NdBO3 [P-1], U: 5, valence: 3 by r²SCAN+U, with Nd³⁺ and U = 5 eV -> highest filled 4f level in r2SCAN+U -2.5 eV, position of the lowest unoccupied 4f level (r2SCAN+U) 4.7 eV
NaSmCoWO$_6$ [P2$_1$, monoclinic], U: 5, valence: 3 by r²SCAN+U, with Sm³⁺ and U = 5 eV -> highest filled 4f level in r2SCAN+U -4.5 eV, position of the lowest unoccupied 4f level (r2SCAN+U) 1.5 eV
Li$_3$GdP$_2$ [P$\bar{3}$m1, trigonal], U: 5, valence: 3 by r²SCAN+U, with Gd³⁺ and U = 5 eV -> highest filled 4f level in r2SCAN+U -8.0 eV, position of the lowest unoccupied 4f level (r2SCAN+U) 3.7 eV
Cs$_2$AgNdBr$_6$ [Fm$\bar{3}$m, cubic], U: 5, valence: 3 by r²SCAN+U, with Nd³⁺ and U = 5 eV -> highest filled 4f level in r2SCAN+U -4.5 eV, position of the lowest unoccupied 4f level (r2SCAN+U) 2.8 eV
Gd2GeO5 [P21/c], U: 5, valence: 3 by r²SCAN+U, with Gd³⁺ and U = 5 eV -> highest filled 4f level in r2SCAN+U -4.8 eV, position of the lowest unoccupied 4f level (r2SCAN+U) 7.0 eV
Gd3NCl6 [P-1], U: 5, valence: 3 by r²SCAN+U, with Gd³⁺ and U = 5 eV -> highest filled 4f level in r2SCAN+U -6.1 eV, position of the lowest unoccupied 4f level (r2SCAN+U) 5.4 eV